DFT results

conversion of the ring species cyclo[CCCH2CH2CCCH2CH]* to cyclo[CCCH2CHCCCHCH2]* with release of H* onto Rh(211) | rev-vdW-DF2 | TS C···H distance (bond cleavage): 1.58 angstrom | abs(ν_imag) at the TS, rigid slab: 852 cm⁻¹ | Q_ads^TS (Bader, net): -0.65 e | zero-point vibrational energy correction to the forward reaction barrier: -0.16 eV
cubic nickel monoaluminide (space group Pm-3m), [1-10] step on the (110) surface, single-height unreconstructed steps separated by 5.7 Å terraces on (2 2 -1), edge termination ranked second in stability by PBEsol at the centre of the chemical potential window, lowest coordination number 7 on Ni, 0.5 Al atoms missing per period with respect to bulk and terraces, evaluated at the Al site having 9 neighbours out to 2.98 Å | DFT (PBEsol) | displacement Δz from the ideal bulk site along the outward normal of the vicinal surface: 0.04 angstrom | mean bond-length relaxation (d − d_bulk)/d_bulk: -0.1 %
the gas-phase ion-pair formation e⁻ + GaH3(py) → GaH2(py)⁺ + H⁻ + e⁻, py: pyridine | r2SCAN-D4//ωB97X-D3(BJ) (remark: not checked against measurements) | minimum energy thermochemically required for the reaction at 0 K: 7.91 eV
ZrC (space group Fm-3m), H trapped at a vacancy of C, H next to 6 Zr, including the vacancy's formation, H taken from H2 gas, removed C referred to the pure element | r2SCAN meta-GGA (remark: not checked against measurements) | solution energy without ZPE correction: 0.03 eV | ZPE-corrected solution energy: 0.04 eV
amorphous Al2O3 with 7.2 OH per nm², reaction [C4H10O3P]* + Mo(cht)(CO)3 → [C4H10O3P]Mo(cht)(CO)2* + CO (Mo(cht)(CO)3 = tricarbonyl(cycloheptatriene)molybdenum) at a full inhibitor layer of butylphosphonic acid (bound by BuPO3H2 + OH* → PC4H10O3* + H2O; 5.4 per nm²), less one molecule per cell,, 1.11 nm² cell, gas at 10 Pa | transition-state theory on HSE06-D3(BJ)//r2SCAN+rVV10 (remark: not checked against measurements; an unconfirmed saddle; one patch of a glass that a learned potential made; the reference layer relaxed to a lower form; the separated products may be too high; the slab has a lower form; with estimated vibrations) | log10(r_net / s⁻¹) per site at 150 °C, competing reactions neglected: -20.7 | log10(r_net / s⁻¹) per site at 250 °C, competing reactions neglected: -17.1 | log10(r_net / s⁻¹) per site at 350 °C, competing reactions neglected: -14.6
amorphous In-Ga-Zn oxide (In:Ga:Zn = 2:1:1), Zn atom (bonded to 5 O at 1.95 to 2.44 Å), defect-free, quenched sample 2 | HSE06 on r2SCAN geometries (remark: such values missed their lab check; a learned potential made the glass; the sign means little, as η is near 1) | ⁶⁷Zn NMR quadrupolar coupling parameter C_Q: 26.8 MHz
clean silicon (100) surface with buckled Si-Si dimers and p(2×2) periodicity, etch step Cl2(g) → 2 Cl (each on 1 Si) (Cl2 breaking its Cl-Cl bond), surface area of 1.18 nm² per cell | r2SCAN+rVV10 | zero-point energy correction to the reaction energy, from separated reactants to product: 0.04 eV
OH-covered a-SiO2 with 4.1 OH nm⁻², reaction O-SiH3* + H2O → O-SiH2(OH)* + H2 (co-reactant's ligand exchange; following O-H* + SiH3(NiPr2) → O-SiH3* + HNiPr2; the grafted Si is bonded to one O of the surface), A = 1.45 nm² per surface cell | transition-state theory on HSE06-D3(BJ)//r2SCAN+rVV10 (remark: r2SCAN+rVV10 missed its lab check on barriers; one patch of a glass that a learned potential made) | log10 k (s⁻¹) for barrier crossing from the adsorbed state, 300 °C: 0.4 | log10 k (s⁻¹) for barrier crossing from the adsorbed state, 400 °C: 1.7
monoclinic SrIn4 (space group C2/m), r2SCAN-optimized geometry with lattice parameters b < c < a | DFT (PBEsol) | vF (Fermi-surface average): 7.41 ×10⁵ m/s
aluminium nitride, substitutional vanadium impurity at the Al site, neutral defect with 2 unpaired electrons, concentration 1 × 10²⁰ cm⁻³ | PBEsol (partly with r2SCAN force constants) + T-matrix and Boltzmann transport (remark: the same calculation in r2SCAN missed its lab check; leaves out scattering by the defect's spin or reorientation) | mean inverse phonon lifetime at 2 THz from the defect mass difference alone: 0.12 ns⁻¹ | mean inverse phonon lifetime at 3 THz from the defect mass difference alone: 0.70 ns⁻¹ | mean inverse phonon lifetime at 4 THz from the defect mass difference alone: 2.9 ns⁻¹ | mean inverse phonon lifetime at 6 THz from the defect mass difference alone: 43 ns⁻¹ | mean inverse phonon lifetime at 8 THz from the defect mass difference alone: 40 ns⁻¹ | mean inverse phonon lifetime at 12 THz from the defect mass difference alone: 32 ns⁻¹
Ge–Ge bond rupture on H₂O attack in aqueous medium (germanium represented by the cluster GeH2(OH)–GeH3), direct pathway with no adduct intermediate, in pure water, 3 extra water molecules treated explicitly | ωB97M-V/C-PCM//B3LYP-D4 (remark: this method missed its lab check) | Gibbs energy change ΔG for forming the prereaction complex from the separated reactants at 25 °C: 17.0 kJ/mol | relative Gibbs free energy of transition state 1 at 25 °C (Ge–O bond making, Ge–Ge bond breaking and H transfer, separated reactants = 0): 151.6 kJ/mol | free energy at 25 °C of the bond-cleaved intermediate with a new group on the centre, relative to the isolated reactants: 145.8 kJ/mol | ΔG(separated reactants → product complex) at 25 °C: 22.0 kJ/mol
decomposition SiFN(CH3)2* → SiN(CH3)2* + F* over Si-terminated IrSi(011), indexed with b < a < c | harmonic transition-state theory on r2SCAN+rVV10//rev-vdW-DF2 (remark: the same calculation in rev-vdW-DF2 missed its lab check on barriers) | log₁₀ of the forward rate constant kf (s⁻¹) at 200 °C: 3.4 | log₁₀ of the forward rate constant kf (s⁻¹) at 300 °C: 5.2 | log₁₀ of the forward rate constant kf (s⁻¹) at 400 °C: 6.5 | 300 °C reverse rate constant per site at unit coverages, log10(k/s⁻¹): 9.1